Simulation summary

We ran HSE06@PBE on the calcium magnesium antimonide CaMg2Sb2 [No. 164] (+3% equibiaxial strain in (0001), other strain components zero) and found that its computed minimum direct band gap is 1.537 eV.
We ran PBE0 on In4P2AsSb [P-4m2] and found that its computed minimum direct band gap is 1.225 eV.
We ran DFT (r2SCAN) on Rb2NaInF6 [Fm-3m] and found that its computed minimum direct band gap is 6.479 eV.
When CdHg3ZnS5 [R3m] (at 1.5 GPa) is calculated with GW (G0W0@r²SCAN), the computed minimum direct band gap is 0.766 eV.
When the cesium gold chloride Cs2AuCl [No. 166] is calculated with LDA+SOC, the computed minimum direct band gap is 2.936 eV.
We ran EV93 on the magnesium zinc oxide Mg2ZnO3 [No. 63] and found that its computed minimum direct band gap is 3.828 eV.
When the indium gallium aluminum oxide InGa2AlO6 [No. 148] (under an applied pressure of 10 GPa) is calculated with MS-B86bl, the computed minimum direct band gap is 3.292 eV.
When Br3ClGeRb2 [No. 71] is calculated with SCAN, the computed minimum direct band gap is 1.406 eV.
When BrClI2Rb2 [No. 8] is calculated with MS2, the computed minimum direct band gap is 2.497 eV.
When Cs2NaRhF6 [Fm-3m] (+4.5% biaxial strain in the (001) plane) is calculated with rSCAN, the computed minimum direct band gap is 2.401 eV.
When zinc-blende ZnSe (+3% uniaxial deformation along [001], cell otherwise fixed) is calculated with hybrid DFT (HSE06), the computed minimum direct band gap is 2.250 eV. Experiment gives unstrained ZnSe (cubic, F-43m) a band gap of 2.8 eV.
We ran DFT-LDA on cinnabar mercury(II) telluride and found that its computed minimum direct band gap is 0.566 eV. Experimentally, HgTe (zincblende, F-43m) has a band gap of 0.0 eV (298 K, zero-gap, direct).